La2C2IBr, sheet
functional: MACE-MPA-0 (machine-learned potential)
energy of formation: -1.2 eV per atom

MgSnN$_2$ (R3m)
functional: PET-OMAD-S+D3(BJ) (machine-learned potential)
energy of formation: -0.4 eV per atom

TaSi2C3 (P3m1)
functional: PET-MAD-S 1.6 (machine-learned potential)
energy of formation: -0.2 eV per atom

NbWMoSi$_6$ (I4mm)
functional: r²SCAN
energy of formation: -0.4 eV per atom

W2ReO9 (Cmmm)
functional: GGA-PBE
energy of formation: -1.9 eV per atom

ordered In$_{0.75}$Al$_{0.25}$As (R3m)
functional: GGA-PBEsol
energy of formation: -0.2 eV per atom

Al4Sb3P (Amm2), Imm2 order
functional: GGA-PBE
remark: doubtful: it includes the strain energy of another functional's geometry
energy of formation: -0.2 eV per atom

AuCu$_5$Cl$_6$ (P3m1)
functional: GGA-PBEsol
energy of formation: -0.3 eV per atom

Zn$_2$GeSiN$_4$ (Pc)
functional: SevenNet-0 (machine-learned potential)
energy of formation: -0.5 eV per atom

ordered AlSe$_{0.5}$S$_{0.5}$ (P-6m2)
functional: PBE+D3
energy of formation: -0.8 eV per atom

SnPtTe$_4$ (P3m1)
functional: TPSS
remark: doubtful: it includes the strain energy of another functional's geometry
energy of formation: -0.2 eV per atom

PbSn (R-3m), R3m before relaxation
functional: PET-OMAD-S (machine-learned potential)
remark: doubtful: it relaxed to a cell whose proportions differ from the given one's by over 8%
energy of formation: 0.1 eV per atom